Calculated properties

Within ωB97X-D3(BJ), gaseous Hhfac⁺ (doublet, cation of: hexafluoroacetylacetone (enol)) is found to have a least positive Hirshfeld charge on one F atom of -0.04 e, a most positive Hirshfeld charge on one F atom of -0.02 e, a least positive Hirshfeld charge on one C atom that bears no H of 0.17 e, a most positive Hirshfeld charge on one C atom that bears no H of 0.27 e, a Hirshfeld charge on the OH group of 0.20 e and a Hirshfeld charge on the CH group of 0.21 e.

Within r2SCAN+rVV10, O replacing one S atom in isolated 1L puckered SnS (remark: the same atoms are lower as another defect; such values missed their lab check) is found to have a transition level above valence band (0/-2) of 2.02 eV, a transition level below conduction band (0/-2) of -0.15 eV and a transition level relative to the vacuum level (0/-2) of -2.94 eV.

Within transition-state theory with Eckart tunneling on ωB97M-V//ωB97X-D3(BJ), the gas-phase protolysis Cu(iPr-amd) + N2H4 → Cu(NH2NH) + HiPr-amd (HiPr-amd: N,N'-diisopropylacetamidine, iPr-amd: N,N'-diisopropylacetamidinate) (remark: this method missed its lab check on rates; in ωB97M-V at 300 °C it's limited by the products' separation, so only an upper bound; overstated, as the saddle lies below the reactants; the pair may be trapped as a complex) is found to have a log10 of the reaction probability per collision (100 °C, high-pressure limit) of -9.8, a log10 of the reaction probability per collision (200 °C, high-pressure limit) of -7.5, a log10 of the reaction probability per collision (300 °C, high-pressure limit) of -6.0 and a log10 of the reaction probability per collision (400 °C, high-pressure limit) of -4.9.

A C atom (in C2H4; bonded to 2 H and C, and to C of the surface) of reacted C2H4 (turned into C3H7 (with CH3 from the slab, on Si)) on a-SiO2 (4.1 Si-CH3/nm²) (adsorbate coverage of 0.69 per nm²) was studied in r2SCAN ΔSCF on r2SCAN+rVV10 geometries (remark: its lab check passed, but had no case like this; one small patch, and a learned potential made the glass; other products may be lower), where its core-level C 1s binding energy (from the vacuum level of the adsorbate-free surface, calibrated to one measured line) equals 289.83 eV.

Within HSE, S on Se's site in wurtzite CdSe (P63mc) is found to have an only stable charge of 0.00 e.

free-standing 2H-WS2 monolayer with Cu at the S site was studied in HSE (remark: a lower bound, as the guest's own compounds aren't counted; not checked against measurements), where its formation energy when neutral (W-rich, with Cu from fcc Cu) equals 2.41 eV and its formation energy when neutral (S-rich, with Cu from fcc Cu) equals 3.78 eV.

Within HSE06-D3//r2SCAN+rVV10, InEt3 adsorbed on bare wurtzite ZnO(10-10) (coverage 0.75 per nm², reacted: split into InC4H10 (on O) and C2H5 (on Zn), 1 In-C bond opened) (remark: not checked against measurements; other products may be lower) is found to have a reactive adsorption energy from the gas (negative if exothermic) of -2.37 eV.

Within RPBE on rescaled rev-vdW-DF2 geometries, a substitutional phosphorus impurity on a host site 4.5 Å below the stepped (211) face of rhodium (remark: the same calculation in rev-vdW-DF2 missed its lab check on pure metals) is found to have a substitution energy (P taken from gaseous PH3 minus 3/2 H2, Rh returned to solid Rh) of 0.12 eV.